DFT results

With DFT-HSE06, we obtain for Pb2ZrSnO6 [Pmm2, #25] ((001)-plane biaxial strain: -1%) a cell length a of 4.085 Å, a b-axis lattice constant of 5.747 Å, a unit cell dimension c of 5.952 Å, a ρ of 8.559 g/cm³, a mean NN distance of 2.093 Å and a distance from tin to the closest atom in its first coordination shell of 2.006 Å.
Calculations on Fe6PtPd [Fm-3m, #225] (+1.5% strain along [001], no Poisson relaxation) with MACE-MPA-0 (machine-learned potential) yield an energy relative to the unstrained structure of 1.577 meV/atom and a tension-positive uniaxial stress of 2.627 GPa.
Calculations on Zr2SnS6 [P-3m1, #164] with rev-vdW-DF2 yield an effective mass of electrons of 0.53 m₀.
Calculations on Ca2ScBiO6 [Fm-3m, #225] (in the unit cell of Sr2ScBiO6) with DFT-HSE06 yield a calculated VBM–CBM gap of 3.9 eV.
Calculations on Zr2TiV6Mn3 [Immm, #71] (+1% strain along [001], no Poisson relaxation) with HSEsol yield a mean density of states in a window of roughly ±0.4 eV centred on EF of 0.752 states/eV per atom.
With r2SCAN+D3(BJ), we obtain for VTiMoS6 [P3m1, #156] (in the unit cell of WTiMoS6) a net spin moment of 0.1 μB per atom.
With WC, we obtain for CdCu8 [I4/mmm, #139] a mean density of states in a window of roughly ±0.2 eV centred on EF of 0.292 states/eV per atom.
With DFT-PBEsol, we obtain for Ca2CoAu3 [C2/m, #12] a longitudinal sound speed in the polycrystalline material of 3.630 km s⁻¹, a transverse acoustic velocity vT in polycrystalline form of 1.780 km s⁻¹ and a θD^el of 223.0 K.
Calculations on SrPdSn2 [Pnma] with PET-OMAD-S (machine-learned potential) yield a frequency of the lowest Γ-point optical mode (negative values denote imaginary frequencies) of 40.90 1/cm.
With DFT-r2SCAN, we obtain for Lu3PdNi2 [P4/mmm, #123] ((100)-plane biaxial strain: -1%) a unit cell dimension c of 9.958 Å, a ρ of 11.42 g/cm³, a mean NN distance of 2.851 Å, a distance from lutetium to the closest atom in its first coordination shell of 2.834 Å, a longest Lu–X distance (X = first-shell neighbor) of 3.506 Å and a strain along the (100) plane normal of 1.006 %.
With vdW-DF3-opt1, we obtain for Pt2Mo-type VNi2 [Immm] (+1.2% biaxial strain in the (001) plane) a mean density of states in a window of roughly ±0.2 eV centred on EF of 0.894 states/eV per atom and an average Fermi velocity of 3.420 10⁵ m/s.
Calculations on ZnHgSSe [P3m1, #156] (-4.5% biaxial (10-10) strain at constant perpendicular cell length) with vdW-DF-C09 yield an energy relative to the unstrained structure of 46.24 meV/atom and a half-trace of the in-plane stress tensor (compression negative) of -6.580 GPa.